Simulation summary

Formula	Space group	Case	Method	Mean atomic volume [Å3/atom]
Au₂In₂CuSb	No. 160	-	HSE03	22.5
MgCd4S5	I-4m2	-	PET-OMAD-S (machine-learned potential)	24.3
Sc₂WN₄	No. 70	-	r²SCAN+D3(BJ)	12.8
La₂InCuSi₂	No. 187	-	DFT-r2SCAN	23.7
NbAgGa₂	No. 123	-	DFT (LDA)	15.4
Al₇PAs₆	No. 160	-	DFT-r2SCAN	22.5
LaCd₂SnGe	No. 107	-	DFT (LDA)	23.7
ordered Sc₀.₅Ga₀.₅N	No. 10	-1.2% (100) biaxial strain	PET-OMAD-S (machine-learned potential)	10.2